Calculated properties

formula  symmetry  functional  remark  energy relative to the composition-weighted average of RbH2SeI and RbH2SI in their Pmma forms [meV per atom]
H4I2Rb2SSe  Pmm2  HISS  doubtful: it includes the strain energy of another functional's geometry  -0.290